## trigonal Au5Bi2Sb4 (space group P-3m1, No. 164)
DFT-LDA results
elastic shear modulus: 20 GPa
E: 55 GPa

## FeCo (space group Fd-3m)
r²SCAN results
elastic shear modulus: 110 GPa
E: 279 GPa

## tetragonal Y4MgSi3 (space group I4/mcm, No. 140)
r²SCAN results
elastic shear modulus: 48 GPa
E: 118 GPa

## monoclinic NiRhP6 (space group C2/m, No. 12)
r²SCAN results
elastic shear modulus: 90 GPa
E: 222 GPa

## monoclinic CsLa8Zn4Ge3AsO9 (space group P21/m, No. 11)
r²SCAN results
elastic shear modulus: 42 GPa
E: 108 GPa

## monoclinic NaLaBiScO6 (space group Pc, No. 7)
r²SCAN results
elastic shear modulus: 71 GPa
E: 181 GPa

## orthorhombic CdAl2SiP4 (space group Cmc21, No. 36)
r²SCAN results
elastic shear modulus: 45 GPa
E: 115 GPa

## monoclinic GdBi17Sb6Se36 (space group Pm, No. 6)
r2SCAN+rVV10 results
elastic shear modulus: 11 GPa
E: 31 GPa

## cubic LiTa3O3 (space group Pm-3m, No. 221)
r²SCAN results
elastic shear modulus: 140 GPa
E: 355 GPa

## tetragonal Ag5Bi4S9 (space group I4/mmm, No. 139)
r2SCAN+rVV10 results
elastic shear modulus: 20 GPa
E: 56 GPa

## orthorhombic AlTa4Te4 (space group Pbam, No. 55)
r2SCAN+rVV10 results
elastic shear modulus: 18 GPa
E: 45 GPa

## hexagonal Ni3Ga2Ge (space group P6/mmm, No. 191)
r²SCAN results
elastic shear modulus: 69 GPa
E: 179 GPa

## GaAl4Se4S4 (space group F-43m)
r2SCAN+rVV10 results
elastic shear modulus: 16 GPa
E: 44 GPa

## orthorhombic Lu7Pt16Cu7BeZn (space group Imm2, No. 44)
r²SCAN results
elastic shear modulus: 65 GPa
E: 173 GPa

## orthorhombic Sc3SiB6 (space group Cmcm, No. 63)
r²SCAN results
elastic shear modulus: 158 GPa
E: 364 GPa

## orthorhombic ScMnB2 (space group Pnma, No. 62)
r²SCAN results
elastic shear modulus: 140 GPa
E: 321 GPa

## GeSi2O6 (space group C2/c)
r²SCAN results
elastic shear modulus: 32 GPa
E: 69 GPa

## orthorhombic CdBe3Se4 (space group Pmn21, No. 31)
r2SCAN+rVV10 results
elastic shear modulus: 39 GPa
E: 99 GPa

## triclinic Na7CaSi8O7N9 (space group P1, No. 1)
r2SCAN+rVV10 results
elastic shear modulus: 72 GPa
E: 179 GPa

## cubic TaPt3 (space group Pm-3m, No. 221)
GGA-PBEsol results
elastic shear modulus: 77 GPa
E: 213 GPa

## Yb3LuNiCu3Sn4 (space group Pmc21)
r²SCAN results
elastic shear modulus: 44 GPa
E: 111 GPa

## rhombohedral NbMoNi3Si (space group R3m, No. 160)
r²SCAN results
elastic shear modulus: 131 GPa
E: 332 GPa

## tetragonal Cs2Li2ZrS4 (space group P42/mcm, No. 132)
r²SCAN results
elastic shear modulus: 12 GPa
E: 29 GPa

## monoclinic ZnInAl4As5Te (space group Pc, No. 7)
r²SCAN results
elastic shear modulus: 38 GPa
E: 96 GPa